First-principles data

Within r²SCAN+U, ilmenite cobalt titanate (remark: the highest polar mode's) is found to have a Γ-point TO mode frequency of 679 cm-1. In experiments on PbSe (Fm-3m), the zone-centre TO phonon is 44 cm⁻¹ (NaCl type, 77 K). B1 lead selenide was studied in B3LYP (remark: negative for an imaginary frequency, so the structure is unstable in this method), where its Γ-point TO mode frequency equals -44.0 cm-1. Within r²SCAN0, delafossite LaCuO₂ (remark: the highest polar mode's) is found to have a Γ-point TO mode frequency of 627 cm-1. chalcopyrite copper gallium sulfide was studied in hybrid DFT (HSE06) (remark: the highest polar mode's), where its Γ-point TO mode frequency equals 364 cm-1. In the lab, InAs (F-43m) shows a zone-centre TO phonon of 218.9 cm⁻¹ (zincblende, 4.2 K, infrared reflection or Raman). zincblende indium arsenide [#216] was studied in RPBE, where its Γ-point TO mode frequency equals 193 cm-1. pyrochlore neodymium zirconate was studied in HSEsol (remark: the highest polar mode's), where its Γ-point TO mode frequency equals 514 cm-1. In experiments on LiF (Fm-3m), the zone-centre TO phonon is 308 cm⁻¹ (300 K, absorption spectra). B1 lithium fluoride was studied in PBE0, where its Γ-point TO mode frequency equals 290 cm-1. Experiment gives BaF2 (Fm-3m) a zone-centre TO phonon of 188 cm⁻¹. Within PBE0, cubic BaF2 [Fm-3m] is found to have a Γ-point TO mode frequency of 174 cm-1. As measured, GaN (P63mc) has a zone-centre TO phonon of 560 cm⁻¹ (wurtzite, E1 (E perpendicular to c)). wurtzite GaN [P63mc] was studied in BLYP (remark: the highest polar mode's), where its Γ-point TO mode frequency equals 505 cm-1. Within HSE06+D3, orthorhombic molybdenum trioxide (remark: D3 may have made this false; the highest polar mode's) is found to have a Γ-point TO mode frequency of 1103 cm-1. Within HSE06+D3, chalcopyrite zinc tin phosphide [#122] (remark: the highest polar mode's) is found to have a Γ-point TO mode frequency of 379 cm-1. In experiments on CuCl (F-43m), the zone-centre TO phonon is 172 cm⁻¹ (zincblende). Within MS2, zincblende copper(I) chloride [#216] is found to have a Γ-point TO mode frequency of 148 cm-1.